{"formula": "Ge5Se3Te2", "sg": "C2/m", "case": "at 1.5 GPa", "xc": "rSCAN", "calculated smallest direct gap [eV]": 0.193}
{"formula": "C4Cl4S3", "sg": "P-1", "xc": "HSE06+D3", "calculated smallest direct gap [eV]": 3.333}